1. threefold-coordinated Si with two C and one N neighbours and an unpaired dangling bond, near the nitrided SiO2/4H-SiC(11-20) interface, 0.6 Å into the 4H-SiC from interface 2, total charge 0, reaction: Si• + NH3 → Si-NH2 + H: DFT-r2SCAN (remark: one path at one site in one model; the bonds that change differ from those named; not checked against measurements) energy change from the isolated neutral dangling bond and gaseous NH3 to the initial state -0.60 eV, transition-state energy relative to the isolated neutral dangling bond and gas-phase NH3 1.11 eV, final-state energy relative to the isolated neutral dangling bond and gas-phase NH3 0.55 eV